Simulation summary

We ran DFT-PBEsol on TiRb2Cl4Br2 in No. 139 (remark: doubtful) and found that its electron band mass is 1.98 m₀. When Al7PAs6 in No. 160 is calculated with DFT-PBEsol, the electron band mass is 0.32 m₀. We ran DFT-r2SCAN on BeHgMnTe3 in Imm2 (remark: not the ground state) and found that its electron band mass is 0.25 m₀. We ran DFT-r2SCAN on Sr4As2BrI in R-3m and found that its electron band mass is 0.44 m₀. When Al3GaInScP6 in No. 143 is calculated with r2SCAN+D3(BJ)-ATM, the electron band mass is 0.54 m₀. When AuScO2 in No. 166 is calculated with SCAN, the electron band mass is 0.37 m₀. When ordered Cd0.25Zn0.5Hg0.25S0.25Te0.75 in No. 38 is calculated with DFT-r2SCAN, the electron band mass is 0.10 m₀. We ran TASK on Ga5P2Sb3 in I-4m2 and found that its electron band mass is 0.09 m₀. We ran rVV10 on HfSnPtSe3S3 in P1 and found that its electron band mass is 0.53 m₀. When ordered Mg0.4Zn0.6S0.4Te0.6 in No. 160 is calculated with DFT-PBEsol, the electron band mass is 0.15 m₀. We ran DFT-PBEsol on HgCd2Mg3S6 in No. 156 and found that its electron band mass is 0.17 m₀. We ran DFT-PBEsol on K2TeO4 in No. 139 and found that its electron band mass is 0.64 m₀. When SnSr6S8 in No. 225 is calculated with DFT (LDA), the electron band mass is 0.35 m₀. We ran DFT-PBEsol on Be3Cd5Se4Te4 in No. 160 (remark: doubtful: the gap is so narrow that the bands may be inverted) and found that its electron band mass is 0.09 m₀. When ZnNaRbO2 in No. 12 is calculated with AK13, the electron band mass is 0.50 m₀. We ran r2SCAN+D3(BJ) on ordered Ba0.5Sr0.5CdF4 in No. 8 and found that its electron band mass is 0.60 m₀. We ran DFT-r2SCAN on ordered Cu2SiS2Te0.5Se0.5 in No. 8 and found that its electron band mass is 0.31 m₀. When ordered Sc0.25Ga0.25Al0.5N in No. 6 is calculated with mBJ, the electron band mass is 0.33 m₀. When AuSr2As in No. 166 is calculated with DFT-r2SCAN, the electron band mass is 0.24 m₀. We ran DFT-PBEsol on GaPO2S2 in No. 1 and found that its electron band mass is 0.93 m₀. When ordered Cd0.25Hg0.25Zn0.5Se0.75Te0.25 in No. 1 is calculated with WC (remark: doubtful: the gap is so narrow that the bands may be inverted), the electron band mass is 0.03 m₀. When SnZnAsSb in No. 24 is calculated with DFT-HSE06 (remark: doubtful: the gap is so narrow that the bands may be inverted), the electron band mass is 0.02 m₀. We ran DFT-PBEsol on CuAlSSe in Cc and found that its electron band mass is 0.16 m₀. When Sr2LaNbO6 in C2/m is calculated with DFT-r2SCAN (remark: doubtful), the electron band mass is 0.94 m₀. When SnHfZn2O6 in No. 14 is calculated with DFT-r2SCAN, the electron band mass is 0.29 m₀. We ran r2SCAN+rVV10 on GeSi13 in R3m and found that its electron band mass is 0.26 m₀. When Na2GeTeO6 in No. 148 is calculated with DFT-PBEsol, the electron band mass is 0.70 m₀. We ran r2SCAN+D3(BJ)-ATM on SrBaSeSO8 in No. 156 and found that its electron band mass is 0.68 m₀. When BiNaRbKF6 in No. 216 is calculated with DFT-PBEsol, the electron band mass is 1.18 m₀. We ran HSE06+D3(BJ) on GaHgBr4 in No. 2 and found that its electron band mass is 1.01 m₀. We ran rVV10 on ordered MoS0.5SeTe0.5 in No. 6 (remark: doubtful) and found that its electron band mass is 0.75 m₀. We ran MGGAC on ordered Cd0.2Hg0.4Zn0.4S in No. 160 and found that its electron band mass is 0.17 m₀.